| Formula | Case | Method | Remark | Energy of the proposed path's top relative to the gas-phase reactant [eV] |
|---|---|---|---|---|
| the reaction Co(tmeda)Cl2* → CoCl2* + tmeda* on Co/Si-terminated CoSi(100) precovered with 5.1 CH3 per nm² | 1.56 nm² cell, tmeda: tetramethylethylenediamine | RPBE//rev-vdW-DF2 | no saddle was found on the path; the top lies below the separated reactants or products | 0.34 |